## triclinic Al2KO6Sb in P1
r2SCAN meta-GGA results
volume per atom: 12 A^3/atom

## trigonal Cu3Ni2(0001) surface in P-3m1
r2SCAN meta-GGA results
surface energy per unit area: 1.6 J/m²